Computed values

amorphous SiO2 with 4.1 OH per nm², reaction O-[C4H12NSi]* + Hf(OtBu)4 → O-Hf(OtBu)3* + [C4H12NSi]OtBu (Hf(OtBu)4 = tetrakis(tert-butoxo)hafnium) at a full inhibitor layer of bis(dimethylamino)dimethylsilane (bound by SiMe2(NMe2)2 + H* → SiC4H12N* + C2H7N; 2.1 per nm²), less one molecule per cell,, 1.45 nm² cell | rev-vdW-DF2//r2SCAN+rVV10 (remark: not checked against measurements; one patch of a glass that a learned potential made; the reference layer relaxed to a lower form; the slab has a lower form) | energy change of reaction from isolated reactants to adsorbed products: 0.19 eV | overall reaction energy, separated reactants to separated products: 0.30 eV
CaSb2 in P21/m, r2SCAN structure, axes b < a < c | HSE06 + Boltzmann transport with a constant mean free path (remark: the same calculation in r2SCAN missed its lab check; without dispersion, so weakly bound layers or chains may lie too far apart; a component's sign depends on the scattering that is assumed; so anisotropic that a polycrystal's value can lie far from the mean) | ordinary ⟨RH⟩ (295 K, B → 0, orientation average): 5.06 ×10⁻¹⁰ m³/C
Mo(110)-(2×1)-O (θ = 1/2, 3-fold hollow sites), Zn atom (bonded to 2 C, and to 3 Mo of the surface) of intact adsorbed ZnEt2, coverage 0.89 × 10¹⁴ cm⁻² | RPBE ΔSCF on r2SCAN+rVV10 geometries (remark: its lab check passed, but had no case like this; its calibration, in a metal, may not carry over; at best metastable, as a reacted form is lower) | Zn 2p3/2 BE (vs. EF, one-point calibration to experiment): 1021.23 eV
amorphous multicomponent oxide with In, Ga and Zn cations in a mole ratio of 1:3:2, O atom (bonded to 1 In, 2 Ga and 1 Zn; 2.83 Å from the defect) at an O vacancy holding one H (charge +1; as H on metal; the missing O was bonded to 3 Ga and 1 Zn; nearest metals Ga at 1.8 Å, Ga at 2.2 Å, Ga at 2.3 Å, Zn at 2.3 Å and Ga at 2.9 Å) | HSE06 on r2SCAN geometries (remark: such values missed their lab check; a learned potential made the glass) | ¹⁷O C_Q: -2.17 MHz
amorphous ternary oxide containing indium and zinc in a mole ratio of 2 to 1, O atom (neighbours In at 2.12 Å (which has 5 O), In at 2.16 Å (5 O), In at 2.20 Å (4 O), In at 2.30 Å (6 O); 2.41 Å from the defect) at an O vacancy (charge +1; the missing O was bonded to 3 In and 1 Zn; nearest metals In at 1.8 Å, In at 2.2 Å, Zn at 2.2 Å, In at 2.8 Å and In at 3.6 Å) | LAK on r2SCAN geometries (remark: not checked against measurements; a learned potential made the glass; it may ionize in a larger cell; this form is never the stable one in HSE06) | one-third of the trace of the ¹⁷O hyperfine tensor: -66.2 MHz | smallest-magnitude ¹⁷O A-tensor principal component: -57.5 MHz | ¹⁷O hyperfine tensor eigenvalue of second-largest magnitude: -57.7 MHz | largest-magnitude principal value of the ¹⁷O hyperfine tensor: -83.4 MHz
wurtzite-type Al0.67Sc0.33N with boron substituted on 16.7% of the cation sites, film orientation (0001), biaxial strain 0%, one Al24Sc16B8N48 SQS, switching path: uniform, via layered hexagonal | LDA (remark: not checked against measurements) | ferroelectric switching energy barrier: 200.3 meV per formula unit | reaction energy of polarization switching, E_final − E_initial, without dopant rearrangement: 35.7 meV per formula unit
gas-phase dissociative ionization e⁻ + InBr3(PMe3) → InBr3⁺ + PMe3 + 2 e⁻ | r2SCAN-D4//ωB97X-D3(BJ) (remark: not checked against measurements) | thermodynamic energy threshold E_thr at 0 K: 11.48 eV
RhAl in Pm-3m, slip by 1/2[1-11] on (110) | RPBE on r2SCAN geometries (remark: not checked against measurements) | GSFE at full slip (normal relaxation only): 1131 mJ/m²
amorphous multicomponent oxide with In, Ga and Zn cations in a mole ratio of 4:2:3, O atom (neighbours Ga at 1.87 Å (which has 4 O), In at 2.13 Å (4 O), In at 2.28 Å (6 O), In at 2.40 Å (6 O); H at 2.15 Å; 2.15 Å from the defect) at an O vacancy holding one H (charge -1; as H on metal; the missing O was bonded to 2 In and 2 Ga; nearest metals In at 1.5 Å, Zn at 1.7 Å, In at 2.3 Å, Ga at 2.8 Å and Ga at 3.7 Å) | HSE06 on r2SCAN geometries (remark: such values missed their lab check; a learned potential made the glass; metals trap two of the electrons, and in HSE06 such forms are almost never as stable as charge +1) | ¹⁷O C_Q: 3.65 MHz | ηQ: 0.83
pristine p(2×2)-reconstructed Si(100) with buckled dimers, O atom (in OH; bonded to H, and to Si of the surface) of reacted acetylacetone (enol) (split into C5H7O (on Si) and OH (on Si)), coverage 0.85 × 10¹⁴ cm⁻² | HSE06 ΔSCF on r2SCAN+rVV10 geometries (remark: not checked against measurements; other products may be lower) | core-level O 1s binding-energy shift (relative to O bonded to H and C in gaseous Hacac): -1.63 eV
P42/nmc tetragonal ZrO2, Ca on 3.12% of cation sites, compensating O vacancies on 1.56% of O sites, coherent with the (001) plane of the polar phase at -1% biaxial strain, in its own most stable orientation, one SQS supercell (Zr31CaO63) | HSE06 on r2SCAN+rVV10 geometries (remark: not checked against measurements) | computed energy band gap (counting any defect levels): 5.50 eV
Ir(111)-(2×2) with 0.25 ML of O in fcc sites, surface O atom (bonded to H and 2 Ir; donating an H bond to I; 0.5 Å above the adsorbate-free surface's top heavy atom) beside reacted HI (split into I (on Ir) and H (on O)), coverage 0.98 × 10¹⁴ cm⁻² | r2SCAN+rVV10 (remark: other products may be lower) | oxygen–hydrogen bond length: 0.97 Å | shortest O–Ir bond length: 2.13 Å | longest O–Ir bond: 2.17 Å | H···I hydrogen-bond length (as donor): 2.91 Å
wurtzite-type GaN with yttrium substituted on 16.7% of the cation sites, (0001)-oriented film at +2% biaxial strain, single Ga40Y8N48 special quasirandom structure | r2SCAN+rVV10 | mean Bader charge on Ga atoms: 1.63 e | mean Bader charge on Y atoms: 2.01 e | mean Bader charge on N atoms: -1.69 e
elementary step *HCN → *CH + *N on the Ni/Si-terminated (010) facet of NiSi in the cell setting with b < a < c | harmonic transition-state theory on r2SCAN+rVV10//rev-vdW-DF2 (remark: the same calculation in rev-vdW-DF2 missed its lab check on barriers) | log10 kf(200 °C) in s⁻¹: 0.4 | log10 kf(300 °C) in s⁻¹: 2.5 | log10 kf(400 °C) in s⁻¹: 4.1 | log10 of the reverse rate constant in s⁻¹ at 300 °C, per site at unit coverages: -5.3 | log10 of the fraction of gas-phase collisions with the surface that lead to reaction at 300 °C: 0.0
gas-phase fragmentation of the AlHF⁻ anion to AlH⁻ and atomic fluorine | ωB97M-V//ωB97X-D3(BJ) (remark: not checked against measurements) | 0 K dissociation energy: 6.43 eV
zinc-blende GaAs in F-43m, Ga on As's site, charge -1, spin 1/2, about C3v symmetry, nucleus: Ga with 3 As at 2.45 to 2.46 Å and 1 Ga at 2.55 Å, 2.55 Å from the atom with the most spin | PBEsol on HSE06 geometries | local spin population from Voronoi analysis: 0.170 electrons
Si dangling bond (backed by two Ge and one O) with added SH near the interface of HfO2/SiO2 on Si0.75Ge0.25(001) strained to Si, 0.4 Å into the Si0.75Ge0.25 from interface 4, lower (001) face of Si0.75Ge0.25 against SiO2 | HSE06 (remark: one site in one model; the site was built around H, so may be tight; a lower structure may be missing; not checked against measurements) | SH binding energy (positive = bound) vs. the free radical, charge state 0 before and after: 3.46 eV | binding energy (positive if bound) relative to a free SH radical (Fermi level at the VBM of Si0.75Ge0.25): 3.46 eV | binding energy (positive if bound) relative to a free SH radical (Fermi level at mid-gap of Si0.75Ge0.25): 3.46 eV | binding energy (positive if bound) relative to a free SH radical (Fermi level at the CBM of Si0.75Ge0.25): 3.24 eV
amorphous InGaZnO4 with a low mass density of 5.53 g cm⁻³, O atom (neighbours Zn at 2.03 Å (which has 4 O), In at 2.05 Å (4 O), In at 2.10 Å (5 O); 2.81 Å from the defect) at an O vacancy holding one H (charge +1; as H on metal; the missing O was bonded to 3 In and 1 Ga; nearest metals Ga at 1.9 Å, In at 2.3 Å, In at 2.4 Å, In at 2.5 Å and In at 3.0 Å) | HSE06 on r2SCAN geometries (remark: such values missed their lab check; a learned potential made the glass) | ¹⁷O C_Q: 6.76 MHz | ηQ: 0.38
the gas-phase ligand exchange ScBr3 + SiH2Cl2 → ScBr2Cl + SiH2BrCl | r2SCAN-D4//ωB97X-D3(BJ) (remark: not checked against measurements) | enthalpy of activation at 298 K (singlet pathway, from separated reactants): 8.7 kJ/mol
CH2NH on the (111) surface of rhodium | r2SCAN+rVV10//rev-vdW-DF2 (remark: the same calculation in rev-vdW-DF2 missed its lab check on binding energies; the slab's lower magnetic state isn't used) | harmonic ΔG_ads at 200 °C, 10 Pa: -0.62 eV | harmonic ΔG_ads at 300 °C, 10 Pa: -0.35 eV | harmonic ΔG_ads at 400 °C, 10 Pa: -0.08 eV
pseudomorphic Ti film on monolayer MoS2, θ = 1 ML | r2SCAN+rVV10 | E_vac − EF: 3.97 eV | shortest interfacial bond length to substrate S: 2.34 Å | Bader charge per atom in the first layer: 0.87 e | abs(ms) per atom in the topmost layer, Hirshfeld partitioning: 1.03 μB | top-layer εd relative to EF: 0.73 eV
reaction H2* → 2 H* on Al-terminated RuAl(100) precovered with 7.4 Al per nm², slab area 1.07 × 10⁻¹⁴ cm² per cell | harmonic transition-state theory on r2SCAN+rVV10//rev-vdW-DF2 (remark: the same calculation in rev-vdW-DF2 missed its lab check on clean surfaces' barriers) | log10 of the reverse rate constant in s⁻¹ at 300 °C, per site at unit coverages: 7.5 | log10 of the fraction of gas-phase collisions with the surface that lead to reaction at 300 °C: -7.3
surface-bound C6H6 on the (10-15) facet of ruthenium, slab area 1.69 × 10⁻¹⁴ cm² per cell | rev-vdW-DF2 | electron work function at a surface coverage of 0.6 nm⁻²: 4.45 eV | mean Bader partial charge summed over each adsorbate, at 0.6 adsorbates per square nanometer: -0.31 e | electron work function at a surface coverage of 1.2 nm⁻²: 4.11 eV | mean Bader partial charge summed over each adsorbate, at 1.2 adsorbates per square nanometer: -0.36 e | electron work function at a surface coverage of 1.8 nm⁻²: 3.87 eV | mean Bader partial charge summed over each adsorbate, at 1.8 adsorbates per square nanometer: -0.38 e
GaN(10-10) clean surface, reaction Al (adatom) + Ga (top layer) → Al (top layer) + Ga (adatom) (incorporation of an adatom), slab model with a 1.32 nm² lateral cell | r2SCAN+rVV10 (remark: not checked against measurements) | E_inc (negative = favorable): -1.68 eV